DFT (r2SCAN) predicts that V3Cr8Al (P3m1) has a shear modulus of 84.2 GPa, an elastic modulus (E) of 225 GPa, a Poisson's ratio ν of 0.34, a density ρ of 6.66 g/cm^3, a bulk modulus of 231 GPa and a universal anisotropic index of 0.14.
r²SCAN+rVV10 predicts that Mg2SiSe4 (I-42m) has a shear modulus of 13.3 GPa, an elastic modulus (E) of 35.2 GPa, a Poisson's ratio ν of 0.32, a density ρ of 3.51 g/cm^3, a bulk modulus of 33.5 GPa and a universal anisotropic index of 2.0.
DFT (r2SCAN) gives GaHfTe (P4/nmm) a shear modulus of 59.2 GPa, an elastic modulus (E) of 146 GPa, a Poisson's ratio ν of 0.24, a density ρ of 9.70 g/cm^3, a bulk modulus of 90.5 GPa and a universal anisotropic index of 0.65.
DFT (r2SCAN) gives IrNb₂Ti (Ama2) a shear modulus of 93.9 GPa, an elastic modulus (E) of 246 GPa, a Poisson's ratio ν of 0.31, a density ρ of 10.7 g/cm^3, a bulk modulus of 218 GPa and a universal anisotropic index of 0.41.
In the lab, GaP (F-43m) shows a shear modulus of 56.5 GPa, a Young's modulus of 139 GPa (polycrystal, 298 K), a Poisson's ratio of 0.31 (single crystal) and a bulk modulus of 89.8 GPa (adiabatic, ultrasonic). In the lab, GaP (zincblende, F-43m) shows a density of 4.14 g/cm³ (300 K). DFT (r2SCAN) predicts that GaP (P4₂/mnm) has a shear modulus of 40.5 GPa, an elastic modulus (E) of 104 GPa, a Poisson's ratio ν of 0.28, a density ρ of 3.91 g/cm^3, a bulk modulus of 79.1 GPa and a universal anisotropic index of 0.37.
r²SCAN+rVV10 predicts that CuNH₃Cl (I2₁3) has a shear modulus of 9.1 GPa, an elastic modulus (E) of 24.3 GPa, a Poisson's ratio ν of 0.33, a density ρ of 2.73 g/cm^3, a bulk modulus of 24.5 GPa and a universal anisotropic index of 1.1.
DFT (r2SCAN) predicts that CuMgZn2Se4 (I-42m) has a shear modulus of 15.5 GPa, an elastic modulus (E) of 42.9 GPa, a Poisson's ratio ν of 0.38, a density ρ of 4.82 g/cm^3, a bulk modulus of 61.2 GPa and a universal anisotropic index of 1.6.
r²SCAN+rVV10 predicts that Y3NTe3 (P21/c) has a shear modulus of 23.8 GPa, an elastic modulus (E) of 62.3 GPa, a Poisson's ratio ν of 0.31, a density ρ of 5.60 g/cm^3, a bulk modulus of 54.1 GPa and a universal anisotropic index of 0.51.